Simulation summary

| Formula | Symmetry | Method | Wavenumber of the lowest-lying optical phonon at the Brillouin zone centre (negative if imaginary) [cm^-1] |
|---|---|---|---|
| Ag1 Al4 Co2 Ru1 | I4/mmm | BEEF-vdW | 118.8 |
| Ru1 S3 Sr1 | Pnma | MACE-MPA-0 (machine-learned potential) | -105.3 |
| Ca1 Co1 Ir1 La1 | Amm2 | PET-OMat-S (machine-learned potential) | 57.41 |
| Br3 Pb1 Tl1 | Pnma | SevenNet-0 (machine-learned potential) | 12.30 |
| CrRuP | Pnma | SevenNet-l3i5 (machine-learned potential) | 66.83 |
| Li3 Pd8 Pt1 | R-3m | PET-OMAD-S (machine-learned potential) | 26.83 |
| Na3Al3Ga2N6 | P-6 | SevenNet-l3i5 (machine-learned potential) | -297.4 |
| Co1 Cu5 | C2/m | EAM (force field) | 110.0 |